Task: estimate the HSE06 hybrid DFT result for an O vacancy with added 2 H near the interface of amorphous HfO2 on amorphous SiO2 (5.5 Å into the amorphous SiO2 from interface 1) (remark: one site in one model; not checked against measurements).
Answer: dissociation energy into 2 separate interstitial H atoms 4.0 Å into amorphous SiO2 (positive if bound), Fermi level at midgap in amorphous HfO2 0.89 eV and BE (positive if bound) vs. 2 separate interstitial H 4.0 Å into a-SiO2, EF set at the a-HfO2 CBM -1.16 eV